formula, symmetry, system, method, remark, lattice thermal conductivity at room temperature with defect scattering from the mass difference only [W m-1 K-1]
3C-SiC, F-43m, "Ag on C's site, charge +3, no free-carrier scattering, 1e20 defects/cm³", HSE06 (partly with r²SCAN force constants) + T-matrix and Boltzmann transport, "the same calculation in r2SCAN missed its lab check on dopants that give free carriers; from a small supercell, whose images affect the defect strongly", 206